Calculated properties

## palladium ditelluride (PdTe2) (P-3m1), Re(Pd) center, 1 in 9
HSE12 results
near-Fermi-level density of states (DOS, window half-width ≈ 0.4 eV): 0.338 states/eV per atom